First-principles data

r2SCAN+SOC predicts that a substitutional Ti impurity at the Mo site (Ti_Mo) (site 2 of 3) in NbVMo6 (space group P4/mmm) (1 of 24 replaced) has a substitution energy of -0.2 eV.

LDA predicts that Mn4GaGe3 (space group R3) (remark: doubtful: the pseudopotential, basis or grid may have caused an error) has a largest local magnetic moment (spin contribution) of 2.214 μ_B.

r2SCAN+SOC predicts that a neutral Ba self-interstitial (Ba_i) in Ba2SrCa (space group P4mm) (32-atom host supercell) has a density of states N(E) averaged over approximately EF ± 0.4 eV of 1.325 states/eV per atom.

PBEsol gives the neutral Co vacancy (V_Co) (8-fold site) in Fe5Co2Ni (space group Pm) (32-atom host supercell) a density of states N(E) averaged over approximately EF ± 0.4 eV of 1.016 states/eV per atom, a near-EF spin polarization of -36.59 %, a net spin magnetization integrated over the cell of 65.37 μ_B and a largest local magnetic moment (spin contribution) of 2.689 μ_B.